According to HSE06+D3, trifluorosilane (SiHF3) (space group Cmc21) (remark: without LO-TO splitting) has a highest-frequency Γ mode without LO–TO splitting of 2407 cm-1.